Calculations on a defect pair of a titanium-on-hafnium substitution and a strontium-on-hafnium substitution in ordered Hf$_{0.5}$Zr$_{0.5}$O$_2$ (Pc) (polar orthorhombic phase, Hf and Zr in alternate (001) planes, charge -1, spin 1/2, about C1 symmetry, nucleus: Zr with 7 O at 2.02 to 2.30 Å, 3.97 Å from the atom with the most spin) with DD-PBE0 on HSE06 geometries (remark: this charge is never the stable one) yield a ⁹¹Zr nuclear quadrupole coupling constant (NQCC) of 22.5 MHz and a net unpaired spin inside the atomic Voronoi polyhedron of 0.009 electrons. With DD-PBE0 on HSE06 geometries, we obtain for a defect pair of an yttrium-on-zirconium substitution and a niobium-on-zirconium substitution in monoclinic ZrO$_2$ (charge -1, spin 1/2, about C1 symmetry, nucleus: Zr with 7 O at 2.05 to 2.28 Å, 3.42 Å from the atom with the most spin) (remark: not checked against measurements) a ⁹¹Zr nuclear quadrupole coupling constant (NQCC) of -23.3 MHz. Calculations on a defect pair of an interstitial hydrogen atom and an interstitial hydrogen atom in zircon (ZrSiO$_4$) (charge +1, spin 1/2, about C1 symmetry, nucleus: Zr with 8 O at 2.16 to 2.49 Å, with the most spin) with DD-PBE0 on HSE06 geometries (remark: not checked against measurements; this charge is never the stable one) yield a ⁹¹Zr nuclear quadrupole coupling constant (NQCC) of -57.3 MHz.